First-principles data

Crystal; Space group; Theory; Result
NbW; Cmmm; r2SCAN meta-GGA; "ρ 13.65 g/cm3; ΔE vs. competing phases 10 meV/atom; energy of cohesion 7.25 eV atom⁻¹; DOS at E_F 0.58 per eV per atom"
ZnBe2(BO3)2; No. 2; HSE06 hybrid DFT; calculated band gap 7.03 eV
Na2Ni3S4; P1; r2SCAN meta-GGA; "largest local moment 1.17 Bohr magnetons; μ_0M_s 0.00 T; magnetic energy difference ΔE = E_other − E_FM (lowest-energy other order) -24 meV per magnetic atom"
Ta-Pt compound TaPt2; No. 71; r2SCAN meta-GGA; 300 K resistivity of 8-nm-wide square nanowires calculated with the r²SCAN functional 13.2 micro-ohm cm